| compound | symmetry | case | method | remark | result |
|---|---|---|---|---|---|
| gas-phase reaction In(OMe)3 + H2S → In(OMe)2(SH) + MeOH | - | - | CCSD(T)//PBE0-D3(BJ) | not checked against measurements | reaction enthalpy at 298 K -67.8 kJ/mol |
| RP-type layered perovskite Sr3Ti2O7 | - | monodomain I4/mmm phase under (001) epitaxial strain of +0.5%, referred to ideal Ruddlesden-Popper axes a ≤ b, fixed-strain response at 0 K | PBEsol | the same calculation in r2SCAN+rVV10 missed its lab check | permittivity between fields of ±1 MV/cm (normal to the film) 28.1; polarization induced by 1 MV/cm (normal to the film) 2.40 μC/cm²; energy density stored at 1 MV/cm (normal to the film) 1.20 J/cm³ |
| β-Si3N4(0001) with 6.0 NH2 and 6.0 NH per nm² | - | band of the antisymmetric deformation of CH3 bonded to N (12 modes per cell) at the reacting site after the step N-H* + Hf(NMe2)4 → N-Hf(NMe2)3* + HNMe2, 1.5 nm² cell | r²SCAN+rVV10 | not checked against measurements; the product may have lower forms | infrared intensity (per cell, field normal to the surface) 24 km/mol |
| rutile (001) TiO2/SnO2 SL | - | 5 and 1 cation planes in turn, stress-free, space group Cmcm, the ideal rutile cell's axes a ≤ b | PBEsol on r²SCAN+rVV10 geometries | not checked against measurements; the rutile cell can't hold a distortion that may lower it | mean Born effective charge of Ti along a 6.07 e; mean Born effective charge of Ti along b 6.07 e; mean Born effective charge of Ti along c 7.20 e; mean Born effective charge of Sn along a 4.63 e; mean Born effective charge of Sn along b 4.63 e; mean Born effective charge of Sn along c 5.54 e |
| Ag adatom on free-standing 1H-phase MoS2 monolayer under 4% biaxial tension with a top-face and a bottom-face S vacancy placed as close as possible | - | - | rev-vdW-DF2 on r²SCAN+rVV10 geometries | the same calculation in r2SCAN+rVV10 missed its lab check | binding energy (at its deepest site, against the free atom, positive if bound) 2.56 eV; energy relative to the free atom (at the transition state for passing through) -0.65 eV; energy relative to an adatom on the pristine sheet (at its deepest site) -1.83 eV; energy relative to an adatom on the pristine sheet (at the transition state for passing through) 0.08 eV |
| rupture of the Si–N bond of Si(NH2)3-NH2 (a molecular model of silicon nitride) by the HF2⁻ anion together with the NH4⁺ cation in water | - | 1 M pre-complexed etchant, +3 explicit H2O, associative route | LC-ωPBE-D3(BJ)/SMD//B3LYP-D4 | this method missed its lab check; ωB97M-V's Si-N barriers are far below those from measured etch rates | Gibbs energy barrier at 25 °C (largest rise from the reactants or any minimum reached first) 26.6 kJ/mol; log10 of the Eyring rate per bond in s⁻¹ (25 °C, 1 mol/L of preassociated etchant) 8.1 |
| gas-phase reaction Hf(NCO)(NMe2)3 → Hf(NMe2)3 + NCO | - | - | PBE0-D3(BJ) | - | Hf-N distance to the leaving ligand in the reactant 2.074 Å; total Wiberg-Mayer bond order to the leaving ligand 0.72; relaxed force constant of the bond that breaks 260 N/m; Bader charge on the leaving ligand in the reactant -0.75 e; electronic dissociation energy to unrelaxed fragments 562 kJ/mol |
| wurtzite ZnO alloyed with Mg at 50% of the cation sites | - | 0 GPa, Zn24Mg24O48 quasirandom supercell, single configuration | r²SCAN+rVV10 | - | mean Born effective charge of Zn (perpendicular to c) 1.98 e; mean Born effective charge of Zn (along c) 2.02 e; mean Born effective charge of Mg (perpendicular to c) 1.87 e; mean Born effective charge of Mg (along c) 1.95 e; mean Born effective charge of O (perpendicular to c) -1.92 e; mean Born effective charge of O (along c) -1.99 e |
| O_i defect in amorphous In-Ga-Zn oxide, cation ratio In:Ga:Zn = 2:1:1 | - | where the defect of charge 0 is a peroxide species, first O coordinated to Ga at 2.09 Å and In at 2.29 Å, second to In at 2.18 and 2.19 Å | r2SCAN | a learned potential made the glass; not checked against measurements, and a related check on crystals missed; one site in one model | transition level above valence band (0/-2) 0.66 eV |
| Si3Ge (P-4m2) with As on 12.5% of the Ge sites (1.5×10²¹ cm⁻³) | - | ordered alloy, periodic array of neutral dopants, at the undoped r2SCAN lattice, no spin-orbit coupling | LAK on r²SCAN geometries | not checked against measurements; the sampled k-points may miss some valleys | Fermi level above the conduction band edge 0.560 eV |
| RuO4 adsorbed on the CH3CH(CH2)CH3-precovered Al-terminated RuAl(100) surface (2.8 CH3CH(CH2)CH3/nm²) | - | surface cell area 1.07 nm² | optB88-vdW//rev-vdW-DF2 | the same calculation in rev-vdW-DF2 missed its lab check on clean surfaces; the surface itself rearranges; the layer rearranges into a higher form than its reference, and a lower one may exist | adsorption energy (negative if bound) -7.91 eV; change in adsorption energy from the clean surface (positive if weaker) 0.43 eV |
| vapor-phase conversion of WOF4 and CH3 into WOF3 and CH3F by an abstraction mechanism | - | - | transition-state theory with Eckart tunneling on PBE0-D3(BJ)//ωB97X-D3(BJ) | not checked against measurements; strong spin-orbit coupling is left out | log10 of the rate constant in cm³ molecule⁻¹ s⁻¹ (100 °C, high-pressure limit) -23.5; log10 of the rate constant in cm³ molecule⁻¹ s⁻¹ (200 °C, high-pressure limit) -21.1; log10 of the rate constant in cm³ molecule⁻¹ s⁻¹ (300 °C, high-pressure limit) -19.6; log10 of the rate constant in cm³ molecule⁻¹ s⁻¹ (400 °C, high-pressure limit) -18.5 |
| α-Al2O3 | R-3c | beryllium dopant on an aluminum site, q = +3, Be relaxed off-site, no electron–phonon scattering, defect density 1e20 cm⁻³, isotropic average | r²SCAN + T-matrix and Boltzmann transport | this method missed its lab check on dopants that give free carriers; the defect's scattering is probably a little low | reduction of the lattice thermal conductivity at 300 K 26 %; added thermal resistivity at 300 K 9.1 m K/kW |
| NH2/H-terminated AlN(10-10) (one NH2 per surface Al, one H per surface N) | - | reaction N-AlMe2* + N → N-AlMe(CH2)* + NH (hydrogen abstraction by a radical; following N-H* + AlMe3 → N-AlMe2* + CH4; the grafted Al is bonded to one N and one NH2 of the surface), 0.93 nm² supercell | transition-state theory on r²SCAN+rVV10 | not checked against measurements | log10 of the rate of crossing the barrier in s⁻¹ (from the gas at 1 Torr, per free site, 100 °C) -0.8; log10 of the rate of crossing the barrier in s⁻¹ (from the gas at 1 Torr, per free site, 200 °C) 0.5; log10 of the rate of crossing the barrier in s⁻¹ (from the gas at 1 Torr, per free site, 300 °C) 1.3; log10 of the rate of crossing the barrier in s⁻¹ (from the gas at 1 Torr, per free site, 400 °C) 1.9 |
| amorphous InGaZnO4 (cooled at 270 K/ps) | - | O atom (bonded to 1 In, 1 Ga and 2 Zn at 1.86 to 2.44 Å), defect-free, quenched sample 7 | r2SCAN | such values missed their lab check; a learned potential made the glass; the sign means little, as η is near 1 | quadrupole coupling C_Q of ¹⁷O 2.83 MHz; field-gradient asymmetry η 0.93 |
| boron at the coincidence-lattice interface of ruthenium (0001) with the nitrogen-terminated (111) face of TiN | - | one impurity atom per 1.01 nm², near-coincidence match of 16:13 surface cells, in-plane rotation 13.9°, misfit accommodated by straining TiN 0.3% and 0.3% | r2SCAN | this method missed its lab check; an idealized interface, with no sites tried inside the TiN | Rice-Wang change in the work of separation per solute atom (negative if embrittling) (solute on the Ru fracture surface) -0.46 eV; change in the work of separation per area (solute on the Ru fracture surface) -0.07 J/m² |
| model SiOCH: methylated a-SiO2, 2.8 Si-CH3 nm⁻², 1.4 OH nm⁻² | - | TiBr4 adsorbed on a full inhibitor layer of (dimethylamino)trimethylsilane (bound by SiMe3(NMe2) + H* → SiC3H9* + C2H7N; 0.7 per nm²), supercell area 1.45 nm², p_gas = 10 Pa | transition-state theory on HSE06-D3(BJ)//r²SCAN+rVV10 | not checked against measurements; one patch of a glass that a learned potential made; the slab may have a lower form; with estimated vibrations | log10 of the equilibrium fractional coverage by the intact molecule, ignoring reactions (400 °C) -8.2 |
| gaseous SiF3 | - | - | PBE0-D3(BJ) | - | dipole moment 1.11 D; HOMO energy -7.92 eV; calculated HOMO-LUMO gap 4.48 eV; zero-point energy 22.1 kJ/mol; standard entropy at 298 K 283 J/(mol K); harmonic wavenumber of the strongest infrared band 954 cm-1 |
| In-Zn-O in the amorphous phase (In:Zn at. ratio 1:3) | - | Zn atom (bonded to 4 O at 1.94 to 1.98 Å), sample 1, generated by quenching, no defect introduced | LAK on r²SCAN geometries | such values missed their lab check; a learned potential made the glass | quadrupole coupling C_Q of ⁶⁷Zn -11.1 MHz |
| amorphous Ga-Zn oxide (Ga:Zn = 1:2) | - | Ga atom (bonded to 4 O; 3.65 Å from the defect) at an O vacancy holding one H (charge -1; as H on metal; the missing O was bonded to 2 Ga and 2 Zn; nearest metals Ga at 1.8 Å, Zn at 2.6 Å, Zn at 2.8 Å, Zn at 3.3 Å and Zn at 3.4 Å) | HSE06 on r²SCAN geometries | such values missed their lab check; a learned potential made the glass; metals trap two of the electrons, and in HSE06 such forms are almost never as stable as charge +1; includes a lasting rearrangement of the glass | quadrupole coupling C_Q of ⁷¹Ga 20.6 MHz |
| reaction cyclo[CH(SiH2)CHCHCHCH]* → cyclo[CH(SiH)CHCHCHCH]* + H* on Si-terminated TiSi(210) (axes b < c < a) | - | - | optB88-vdW//rev-vdW-DF2 | not checked against measurements | reaction energy (each species adsorbed separately) 0.07 eV |
| isolated Al adatom at the A step of stepped Cu(111) (square microfacet) | - | - | PBEsol | the same calculation in r2SCAN+rVV10 missed its lab check on barriers | hopping barrier on the upper terrace 0.042 eV; hopping barrier along the step's foot 0.333 eV; barrier for descending the step by a hop, from its upper edge 0.468 eV; Ehrlich-Schwoebel barrier by a hop (descent saddle less terrace saddle) 0.413 eV; barrier for descending the step by exchange, from its upper edge 0.157 eV; Ehrlich-Schwoebel barrier by exchange (descent saddle less terrace saddle) 0.102 eV |
| MoOCl4 adsorbate on a clean TiO2(101) substrate (anatase phase) | - | undissociated, 0.86 molecules/nm² | RPBE-D3//r²SCAN+rVV10 | not checked against measurements; partly dissociated, with a bond stretched by over 18%; at best metastable, as a reacted form is lower in r2SCAN+rVV10 | adsorption energy (negative if bound) -1.45 eV |
| ruthenium (10-15) surface with adsorbed CH3O | - | surface cell area 1.35 nm² | r²SCAN+rVV10//rev-vdW-DF2 | - | mean formation energy per adsorbate (10.3 per nm², against CH4(g), H2O(g) and H2(g)) 0.66 eV; mean formation energy per adsorbate (11.1 per nm², against CH4(g), H2O(g) and H2(g)) 0.81 eV |
| CuCl2(001) | - | reaction Cu* + 2 Cl* + CO(g) → Cu vacancy + CuCl2(CO)(g) at a top Cu atom (originally bonded to 4 Cl), 1.67 nm² cell | RPBE//r²SCAN+rVV10 | not checked against measurements; a lower magnetic state may exist; its electronic state is in doubt | overall reaction energy per atom removed 0.81 eV |
| bare C54-TiSi2(001) | - | O atom (bonded to C, and to Ti of the surface) of intact adsorbed acetylacetone (enol), coverage 0.64 per nm² | PBEsol ΔSCF on r²SCAN+rVV10 geometries | its lab check passed, but had no case like this; the thin slab distorts; the surface is metastable, as it has a lower form | core-level O 1s binding energy (from the Fermi level, calibrated to one measured line) 531.57 eV |
| gaseous Y(OMe)2 | - | name: dimethoxoyttrium | ωB97M-V without VV10//ωB97X-D3(BJ) | not checked against measurements | mean static electronic polarizability 21.9 Å³ |
| InSb | F-43m | under uniaxial tension along [100], all other stress components relaxed | r2SCAN | - | transverse strain (perpendicular to the load and to [010], at 30% tensile strain) -7.5 %; transverse strain (perpendicular to the load and to [010], at 32.5% tensile strain) -8.5 % |
| wurtzite GaN alloyed with Sc at 8.33% of the cation sites | - | ε = -2% (biaxial), (0001) film, Ga44Sc4N48 SQS supercell, collective wurtzite-to-wurtzite inversion via the layered-hexagonal geometry | r²SCAN+rVV10 | - | volume per cation site (at the transition state) 23.18 Å³; c/a ratio (at the transition state) 1.727; calculated band gap (at the transition state) 2.5 eV |
| clean monoclinic HfO2(-111) surface after O-to-S exchange at 5.3 sites per nm² | - | reaction O(surface) + 1/2 S2(g) → S(surface) + 1/2 O2(g), 1.31 nm² surface cell | rev-vdW-DF2//r²SCAN+rVV10 | not checked against measurements | mean reaction energy (from zero up to this coverage) 1.85 eV |
| Si-F bond cleavage in SiH2(SiH3)-F (cluster model of halogen-etched Si) by aqueous OH⁻ | - | 3 added explicit waters, c(etchant) = 1 mol/L, along the associative path | LC-ωPBE-D3(BJ)/SMD//B3LYP-D4 | this method missed its lab check; no saddle was found, so a constrained structure stands in for it; in ωB97M-V/SMD it lies below a neighboring minimum, so is no barrier from that side | Gibbs energy of the first transition state relative to the separated reactants (Si-O forms and H transfer, 25 °C) 33.6 kJ/mol |
| In-Ga-O in the amorphous phase (In:Ga at. ratio 3:1) | - | In atom (neighbours O at 2.11, 2.19, 2.20, 2.22 and 2.40 Å; nearest metal In at 3.06 Å; 2.1 Å from the defect) with the most spin in its sphere at an O vacancy (charge +1; the missing O was bonded to 3 In and 1 Ga; nearest metals In at 2.1 Å, In at 2.1 Å, Ga at 2.4 Å, In at 2.6 Å and In at 3.6 Å) | r2SCAN | a learned potential made the glass; it may ionize in a larger cell; this form is never the stable one in HSE06 | net s spin on the atom (in its PAW sphere) 0.075 electrons; net p spin on the atom (in its PAW sphere) 0.050 electrons; net d spin on the atom (in its PAW sphere) 0.008 electrons |